DD-PBE0 on HSE06 geometries gives the Fe_Hf defect in hafnon (HfSiO₄) (charge 0, spin 3, about C1 symmetry, nucleus: O with 1 Si at 1.67 Å and 1 Hf at 2.14 Å, 2.8 Å from the atom with the most spin) (remark: the ground state is unsure) an isotropic part of the ¹⁷O hyperfine tensor of -8.53 MHz, an A_dip(¹⁷O) (A∥ = A_iso + 2A_dip) of -19.4 MHz, a ¹⁷O quadrupolar coupling constant CQ of -12.5 MHz and a net unpaired spin inside the atomic Voronoi polyhedron of 0.733 electrons. DFT-HSE06 predicts that the (Ti_Zn–V_Zn) defect complex in cubic ZnS (at the global minimum of its migration energy profile) (remark: a rival form or path lies close; not checked against measurements) has a minimum principal component of the elastic dipole tensor for q = 0 (positive = expansive) of -0.4 eV, an intermediate eigenvalue of the elastic dipole tensor in charge state 0 (positive for lattice expansion) of -0.2 eV and a maximum eigenvalue of the elastic dipole tensor Pij for q = 0 (positive = expansive) of 0.0 eV.